| formula | symmetry | case | method | quadrupole coupling eQVzz/h of ¹⁴N [MHz] | net spin on the atom (in its Voronoi cell) [electrons] |
|---|---|---|---|---|---|
| β-Si3N4 | P63/m, no. 176 | platinum substitutional on silicon, charge +1, spin 1/2, about Cs symmetry, nucleus: N with 2 Si at 1.76 Å and 1 Pt at 2.00 Å, 2.0 Å from the atom with the most spin | r2SCAN on HSE06 geometries | 3.94 | 0.102 |